DFT results

Mg3Zn3S5Se (Cm), neutral S vacancy (V_S) (site 2 of 3), 36-atom host supercell, chemical potentials taken from the elemental phases
functional: HSE06 hybrid DFT
defect formation energy: 4.23 eV

V2Ru3Ir3 (Pm), neutral Ir vacancy (Vac_Ir) (site 2 of 3), 32-atom host supercell, chemical potentials taken from the elemental phases
functional: r²SCAN+SOC
remark: doubtful: it includes the strain energy of another functional's geometry
defect formation energy: 3.17 eV

SrMgInAl2 (Imm2), neutral Al-on-Mg antisite defect (Al_Mg), 25-atom host supercell, chemical potentials taken from the elemental phases
functional: r2SCAN meta-GGA
defect formation energy: 0.10 eV

Nb3Mo (Fm-3m), neutral Mo vacancy (V_Mo), 32-atom cell, Mo-rich growth conditions
functional: r2SCAN meta-GGA
defect formation energy: 3.49 eV

Hg2OCl (C2/c), neutral O vacancy, 32-atom cell, from the pure elements
functional: DFT (PBEsol)
remark: doubtful: it relaxed to a cell whose proportions differ from the given one's by over 8%
defect formation energy: 1.58 eV

ordered In0.25Al0.75As (P3m1), neutral Al-on-In antisite defect (Al_In), 32-atom host supercell, chemical potentials taken from the elemental phases
functional: PET-OMat-S (machine-learned potential)
defect formation energy: -0.68 eV

Ga2AlN3 (Pm), neutral Al-on-Ga antisite (site 3 of 4), 24-atom cell, from the pure elements
functional: LAK
remark: doubtful: it includes the strain energy of another functional's geometry
defect formation energy: -1.88 eV

Pd5Sn (Cmmm), neutral Pd vacancy (V_Pd) (site 1 of 3), 36-atom cell, Pd-rich growth conditions
functional: PET-OMat-S (machine-learned potential)
defect formation energy: 0.76 eV

Cd2Zn3S2Se3 (Cm), neutral Zn vacancy (V_Zn) (next to 3 S and 1 Se), 30-atom host supercell, chemical potentials taken from the elemental phases
functional: HSE06 hybrid DFT
remark: doubtful: it includes the strain energy of another functional's geometry
defect formation energy: 4.81 eV

V2ReMoS8 (Pmm2), neutral S vacancy (Vac_S) (next to 2 Mo and 1 V), 24-atom host supercell, chemical potentials taken from the elemental phases
functional: rVV10
defect formation energy: 2.75 eV

Nb2PtPd9 (P4/mmm), neutral Pt-on-Nb antisite defect (Pt_Nb), 24-atom host supercell, chemical potentials taken from the elemental phases
functional: MACE-MPA-0 (machine-learned potential)
defect formation energy: 1.14 eV

Sr2Zn3SnGe4 (P-4m2), neutral Sr-on-Zn antisite defect (Sr_Zn) (4-fold site), 30-atom host supercell, chemical potentials taken from the elemental phases
functional: r2SCAN meta-GGA
defect formation energy: 0.14 eV

HfSn2GeO8 (P-4m2), neutral O vacancy (V_O) (next to 1 Hf and 2 Sn), 24-atom host supercell, chemical potentials taken from the elemental phases
functional: r2SCAN meta-GGA
defect formation energy: 4.46 eV

Sr2CaPt8Pd (C2/m), neutral Pt vacancy (V_Pt) (6-fold site), 36-atom host supercell, chemical potentials taken from the elemental phases
functional: DFT (PBEsol)
defect formation energy: 0.88 eV

AuCu2Zn (P4/mmm), neutral Cu-on-Zn antisite defect (Cu_Zn), 32-atom host supercell, chemical potentials taken from the elemental phases
functional: r2SCAN meta-GGA
defect formation energy: 0.32 eV

Ba3Sc2Sb4 (C2/m), neutral Sb vacancy (V_Sb) (3-fold site), 36-atom host supercell, chemical potentials taken from the elemental phases
functional: HSE06 hybrid DFT
remark: doubtful: it includes the strain energy of another functional's geometry
defect formation energy: 3.75 eV

Ga2AlAs3 (P3m1), neutral Al-on-As antisite defect (Al_As) (site 5 of 6), 36-atom host supercell, chemical potentials taken from the elemental phases
functional: PET-OMat-S (machine-learned potential)
defect formation energy: 2.23 eV

K2MgCl2I2 (I4/mmm), neutral K vacancy (V_K), 35-atom host supercell, chemical potentials taken from the elemental phases
functional: DFT-LDA
remark: doubtful: it includes the strain energy of another functional's geometry
defect formation energy: 4.77 eV

Zr3InN2 (P6_3/mmc), neutral Zr vacancy (V_Zr) (3-fold site), 36-atom host supercell, chemical potentials taken from the elemental phases
functional: r2SCAN meta-GGA
defect formation energy: 2.52 eV

K3ScCl6 (R-3), neutral Cl vacancy (V_Cl), 30-atom host supercell, chemical potentials taken from the elemental phases
functional: WC
remark: doubtful: it includes the strain energy of another functional's geometry
defect formation energy: 3.93 eV

Cu4GaTe5 (Cm), neutral Te vacancy (V_Te) (site 3 of 5), 30-atom host supercell, chemical potentials taken from the elemental phases
functional: HSE06 hybrid DFT
remark: doubtful: it includes the strain energy of another functional's geometry
defect formation energy: 1.44 eV

TaFe4In (F-43m), neutral In-on-Fe antisite defect (In_Fe), 24-atom host supercell, chemical potentials taken from the elemental phases
functional: MS-B86bl
defect formation energy: 1.94 eV

Cu2PtC6N8H6 (P-3m1), neutral H vacancy (V_H), 69-atom host supercell, chemical potentials taken from the elemental phases
functional: DFT-LDA
remark: doubtful: it includes the strain energy of another functional's geometry
defect formation energy: 2.51 eV

Pt9Zn2Sn (P4/mmm), neutral Zn vacancy (V_Zn), 24-atom host supercell, chemical potentials taken from the elemental phases
functional: r2SCAN meta-GGA
defect formation energy: 2.27 eV

Ag2SnSe3 (Cm), neutral Se interstitial, 36-atom cell, from the pure elements
functional: PET-MAD-S 1.6 (machine-learned potential)
defect formation energy: 0.66 eV

As8Te3 (C2/m), neutral As vacancy (V_As) (site 4 of 4), 33-atom cell, Te-rich growth conditions
functional: r²SCAN+rVV10
remark: doubtful: it includes the strain energy of another functional's geometry
defect formation energy: 1.63 eV

Pd6InSb (P4/mmm), neutral Pd vacancy (V_Pd) (site 2 of 2), 32-atom host supercell, chemical potentials taken from the elemental phases
functional: SCAN+rVV10
remark: doubtful: it includes the strain energy of another functional's geometry
defect formation energy: 1.26 eV

La3P2S (P-3m1), neutral P-on-S antisite defect (P_S), 54-atom host supercell, chemical potentials taken from the elemental phases
functional: HSE06 hybrid DFT
remark: doubtful: it includes the strain energy of another functional's geometry
defect formation energy: 1.20 eV

K2Na2SSe (P4mm), neutral H interstitial, 24-atom cell, from the pure elements
functional: DFT-LDA
remark: doubtful: it includes the strain energy of another functional's geometry
defect formation energy: 1.50 eV

CsBeBr3 (R3m), neutral Cs vacancy (V_Cs), 35-atom host supercell, chemical potentials taken from the elemental phases
functional: HSE06 hybrid DFT
remark: doubtful: it includes the strain energy of another functional's geometry
defect formation energy: 5.74 eV

Hg7Se2Te5 (Cm), neutral Se vacancy (V_Se) (site 1 of 2), 42-atom host supercell, chemical potentials taken from the elemental phases
functional: rMS-RPBEl
remark: doubtful: it includes the strain energy of another functional's geometry
defect formation energy: 0.93 eV

In3Ga5As8 (P1), neutral As vacancy (site 7 of 8), 32-atom cell, from the pure elements
functional: r2SCAN meta-GGA
defect formation energy: 3.62 eV